Ta2GaC MAX phase in P63/mmc, at 4 GPa by DFT (r2SCAN) → density of states within about 0.2 eV of the Fermi level 0.344 states/eV per atom
Al₄IrNi₂Pt in I4mm, -1.5% uniaxial strain parallel to [110] by hybrid DFT (HSE06) → density of states within about 0.2 eV of the Fermi level 0.280 states/eV per atom
scandium polonide in P6₃/mmc by rev-vdW-DF2 → density of states within about 0.2 eV of the Fermi level 0.998 states/eV per atom
LaNiSn in P-62m by TPSS → density of states within about 0.2 eV of the Fermi level 0.342 states/eV per atom
Co2PtNi2Al5 in Amm2 by DFT (r2SCAN) → density of states within about 0.2 eV of the Fermi level 0.396 states/eV per atom, spin polarisation near the Fermi level -11.54 %, largest spin moment on one atom 0.966 μB
BiIrTi₆ in Pm-3, 1.5 GPa by DFT (r2SCAN) → density of states within about 0.2 eV of the Fermi level 0.996 states/eV per atom
AlLa₂Pd₄Pt₂ in C2/m by vdW-DF3-opt2 → density of states within about 0.2 eV of the Fermi level 0.361 states/eV per atom
Au₃NiPt₃Sn in Amm2 by MS-PBEl → density of states within about 0.2 eV of the Fermi level 0.684 states/eV per atom, spin polarisation near the Fermi level -71.87 %, largest spin moment on one atom 0.943 μB